With r2SCAN meta-GGA, we obtain for Vac(Cu)-mediated Mg(Cu) diffusion in copper (Cu) (path: the lowest for long-range travel) (remark: the same calculation in PBEsol missed its lab check) a migration volume (positive if pressure raises the barrier) of 1.7 Å^3, a dE_m/dε for in-plane biaxial strain, (111) plane (ε > 0 in tension, min. over orientations) of -28 meV/%, a biaxial strain sensitivity of the activation energy for migration, (111) plane, tension positive, signed maximum over orientations of -16 meV/%, a minimum strain derivative of the migration barrier over orientations, uniaxial stress along [100] (tensile strain positive) of -63 meV/% and a maximum strain derivative of the migration barrier over orientations, uniaxial stress along [100] (tensile strain positive) of 39 meV/%.
Calculations on the gas-phase dissociative electron attachment e⁻ + MoCp(CO) → Mo(CO) + Cp⁻ with ωB97M-V//ωB97X-D3(BJ) (remark: not checked against measurements; a ground state's spin is unsure) yield a thermochemical threshold Eth(0 K) of 2.35 eV.